Calculated properties

compound; case; theory; remark; EB(Ga 2p) − ⟨EB(Ga 2p, defect-free film)⟩ [eV]
amorphous In-Ga-O with In:Ga = 1:5; "Ga atom (neighbours O at 1.82, 1.86, 1.88 and 1.97 Å; nearest metal Ga at 2.75 Å; 2.55 Å from the defect) at an O vacancy (charge +2; the missing O was bonded to 1 In and 2 Ga; nearest metals Ga at 2.4 Å, Ga at 2.6 Å, In at 2.6 Å, In at 3.0 Å and Ga at 3.1 Å)"; LAK ΔSCF on r2SCAN geometries; "not checked against measurements; a learned potential made the glass; includes a lasting rearrangement of the glass; without the cell's charged background, about 0.2 eV higher per unit of positive charge"; 0.58
amorphous Ga-Zn-O with Ga:Zn = 5:1; "Ga atom (with a share of the trapped electrons; neighbours O at 1.92, 1.93 and 1.99 Å; nearest metal Ga at 2.53 Å; 1.47 Å from the defect) at an O vacancy (charge 0; the missing O was bonded to 3 Ga; nearest metals Ga at 1.5 Å, Ga at 1.6 Å, Ga at 2.3 Å, Ga at 3.4 Å and Ga at 3.4 Å)"; r2SCAN ΔSCF; "not checked against measurements; a learned potential made the glass"; -0.48
amorphous Ga-Zn-O with Ga:Zn = 1:1; "Ga atom (with a share of the trapped electrons; neighbours O at 1.86, 1.87 and 1.89 Å; nearest metal Ga at 2.58 Å; 2.88 Å from the defect) at interstitial H (charge -1; as a hydroxyl; nearest metals Zn at 2.6 Å, Ga at 2.6 Å, Zn at 2.7 Å, Zn at 2.8 Å and Ga at 2.9 Å)"; LAK ΔSCF on r2SCAN geometries; "not checked against measurements; a learned potential made the glass; metals trap two of the electrons; without the cell's charged background, about 0.2 eV higher per unit of positive charge"; -0.49